First-principles data

When cyclo[CH(O)CH2CHCHCHCH]* + * → cyclo[CCHCH2CH(O)CHCH]* + H* over Ru(10-15) is calculated with rev-vdW-DF2, the length of the breaking C-H bond in the transition state is 1.63 Å, the imaginary frequency of the transition state (magnitude, rigid slab) is 895 cm^-1, the q_ads(TS), net Bader charge is -0.93 e and the ZPE difference between transition state and initial state is -0.17 eV.
We ran rev-vdW-DF2 on the reaction Rh(acac)2* + O* → Rh(CH3C(O)CHC(CH2)O)(acac)* + OH* on Rh(111) (acac: acetylacetonate) and found that its length of the breaking C-H bond in the transition state is 1.43 Å, its d(H–O) at the transition state for the incipient bond is 1.17 Å, its imaginary frequency of the transition state (magnitude, rigid slab) is 1030 cm^-1, its q_ads(TS), net Bader charge is -1.15 e and its ZPE difference between transition state and initial state is -0.13 eV.